Computed values

Interstitial Pd at the 30° Shockley partial in Si (silicon) (space group Fd-3m, cubic) (Burgers vector 1/6⟨112⟩, line along ⟨110⟩, glide plane (111), core structure: glide set, with its core atoms paired along the line, one defect per 15.4 Å of line) was studied in HSE06 on r²SCAN geometries (remark: the same calculation in r2SCAN missed its lab check), where its binding energy to the dislocation (positive = attractive) at a Fermi level 0.16 eV above the VBM equals 0.76 eV and its binding energy to the dislocation (positive = attractive) at a Fermi level 1.11 eV above the VBM equals 0.76 eV.
Within r2SCAN, Cu on Al's site at the Sb core of the 30° Shockley partial in AlSb (aluminum antimonide) (space group F-43m, cubic) (Burgers vector 1/6⟨112⟩, line along ⟨110⟩, glide plane (111), core structure: glide set, with its core atoms paired along the line, one defect per 17.5 Å of line) (remark: this method missed its lab check in Si; includes the potential of a charged line, which depends on the cell) is found to have a binding energy to the dislocation (positive = attractive) at a Fermi level 0.14 eV above the VBM of 0.80 eV and a binding energy to the dislocation (positive = attractive) at a Fermi level 0.78 eV above the VBM of 0.59 eV.
Mg on Si's site at the C core of the basal 90° Shockley partial in SiC (silicon carbide) (space group P63mc, hexagonal) (4H polytype, Burgers vector 1/3⟨1-100⟩, line along ⟨11-20⟩, glide plane (0001), core structure: glide set, with the double-period reconstruction, one defect per 12.3 Å of line) was studied in HSE06 on r²SCAN geometries (remark: the same calculation in r2SCAN missed its lab check in Si), where its binding energy to the dislocation (positive = attractive) at a Fermi level 0.49 eV above the VBM equals 2.02 eV and its binding energy to the dislocation (positive = attractive) at a Fermi level 2.91 eV above the VBM equals 0.98 eV.
Sb on Rh's site at the 1/2⟨110⟩ edge dislocation in Rh (rhodium) (space group Fm-3m, cubic) (1/2⟨110⟩(111) slip system, dislocation line along ⟨112⟩, one defect every 9.3 Å along the dislocation) was studied in PBEsol (remark: the same calculation in r2SCAN missed its lab check in other metals), where its dislocation binding energy Eb (Eb > 0 means attraction) equals 0.68 eV.
Within r2SCAN, W on C's site at the Lomer edge dislocation in C (carbon) (space group Fd-3m, cubic) (Burgers vector 1/2⟨110⟩, line along ⟨110⟩, glide plane (001), core structure: 5/7 ring, one defect per 10.1 Å of line) (remark: this method missed its lab check in Si; the crystal between the cell's cores is strongly sheared) is found to have a defect–dislocation interaction energy at defect charge q = 0, with attraction counted as positive of 7.89 eV, a defect–dislocation interaction energy at defect charge q = +1, with attraction counted as positive of 8.05 eV and a defect–dislocation interaction energy at defect charge q = -1, with attraction counted as positive of 9.32 eV.
Interstitial Cu at the Te core of the 30° Shockley partial in CdTe (cadmium telluride) (space group F-43m, cubic) (b = (1/6)⟨112⟩, line along ⟨110⟩, gliding on (111), most stable core structure found, 18.5 Å of dislocation line per defect) was studied in HSE06 on r²SCAN geometries (remark: the same calculation in r2SCAN missed its lab check in Si; includes the potential of a charged line, which depends on the cell), where its binding energy to the dislocation (positive = attractive) at a Fermi level 0.82 eV above the VBM equals 1.23 eV and its binding energy to the dislocation (positive = attractive) at a Fermi level 1.46 eV above the VBM equals 1.23 eV.
Te on As's site at the Ga core of the Frank partial of vacancy type in GaAs (gallium arsenide) (space group F-43m, cubic) (1/3⟨111⟩ partial dislocation, line along ⟨110⟩, fault in the (111) plane, core configuration of lowest energy found, periodic images of the defect 16.0 Å apart along the line) was studied in r2SCAN (remark: this method missed its lab check in Si; includes the potential of a charged line, which depends on the cell), where its binding energy to the dislocation (positive = attractive) at a Fermi level 0.09 eV above the VBM equals 0.40 eV and its binding energy to the dislocation (positive = attractive) at a Fermi level 0.85 eV above the VBM equals 0.40 eV.
Within dielectric-dependent r²SCAN hybrid on r²SCAN geometries, Ge on Sb's site at the Sb core of the 90° Shockley partial in GaSb (gallium antimonide) (space group F-43m, cubic) (Burgers vector 1/6⟨112⟩, line along ⟨110⟩, glide plane (111), core structure: glide set, with the double-period reconstruction, one defect per 17.3 Å of line) (remark: the same calculation in r2SCAN missed its lab check in Si; includes the potential of a charged line, which depends on the cell; an electronic state is unsure) is found to have a defect–dislocation interaction energy at defect charge q = -1, with attraction counted as positive of 0.44 eV.
Within r2SCAN, interstitial C at the threading edge (a-type) dislocation in AlN (aluminum nitride) (space group P63mc, hexagonal) (Burgers vector 1/3⟨11-20⟩, line along [0001], glide plane (1-100), core structure: 4 ring, one defect per 10.0 Å of line) (remark: this method missed its lab check in Si; the clean core has a lower form, which was corrected for; the core shifts or is rebuilt, so it depends on the defects' spacing) is found to have a binding energy to the dislocation (positive = attractive) at a Fermi level 0.56 eV above the VBM of 5.25 eV and a binding energy to the dislocation (positive = attractive) at a Fermi level 3.09 eV above the VBM of 5.80 eV.
Ga on Ta's site at the 1/2⟨111⟩ 71° mixed dislocation in Ta (space group Im-3m) (Burgers vector 1/2⟨111⟩, line along ⟨111⟩, glide plane (110), one defect per 8.5 Å of line) was studied in PBEsol (remark: the same calculation in r2SCAN missed its lab check), where its dislocation binding energy Eb (Eb > 0 means attraction) equals 0.70 eV.
O on P's site at the In core of the perfect 60° dislocation in InP (indium phosphide) (space group F-43m, cubic) (Burgers vector 1/2⟨110⟩, line along ⟨110⟩, glide plane (111), core structure: glide set, with a 5/7 ring and a single period, one defect per 16.7 Å of line) was studied in HSE06 on r²SCAN geometries (remark: the same calculation in r2SCAN missed its lab check in Si), where its defect–dislocation interaction energy at defect charge q = 0, with attraction counted as positive equals 1.13 eV.
Interstitial Cu at the perfect screw dislocation in ZnSe (zinc selenide) (space group F-43m, cubic) (b = 1/2⟨110⟩, u = ⟨110⟩, minimum-energy core found, linear defect density of one per 16.0 Å) was studied in r2SCAN (remark: this method missed its lab check in Si; the core shifts or is rebuilt, so it depends on the defects' spacing), where its binding energy to the dislocation (positive = attractive) at a Fermi level 0.12 eV above the VBM equals 1.00 eV and its binding energy to the dislocation (positive = attractive) at a Fermi level 1.77 eV above the VBM equals 1.37 eV.